Computed values

When HfThSi2O8 in I-4m2 is calculated with PBEsol, the longitudinal speed of sound in a polycrystal is 6.624 km/s, the transverse speed of sound in a polycrystal is 3.368 km/s and the elastic Debye temperature is 490.6 K.

When AlHfZn in I4mm, #107 is calculated with r²SCAN, the volume is 16.9 Å³/atom.

When ordered Co2Ga0.5Al0.5Sn in Pmmm, #47 is calculated with PBEsol, the volume is 13.2 Å³/atom.

We ran PET-OMAD-S (machine-learned potential) on YPt2Ge2 in I4/mmm and found that its lowest optical phonon at the zone centre (negative if imaginary) is -29.73 cm⁻¹.

When KLiTe in P4/nmm, #129 is calculated with rSCAN, the computed smallest direct gap is 3.007 eV.

We ran r²SCAN on ordered Sr2Cd0.5Hg0.5PAs in Pm, #6 and found that its density is 4.859 g/cm³, its mean distance to the nearest neighbour is 2.714 Å, its lattice constant a is 7.838 Å, its lattice constant b is 4.321 Å, its lattice constant c is 9.185 Å and its β of the conventional cell is 105.9 °.

We ran PBEsol on Cd4Zn3S5Te2 in R3m, #160 (biaxially strained by -1% in the (0001) plane) and found that its energy relative to the unstrained cell is 1.455 meV/atom and its mean in-plane stress, positive in tension is -0.955 GPa.

When LaPd4Ag2 in I4/mmm, #139 is calculated with r²SCAN, the volume is 18.2 Å³/atom.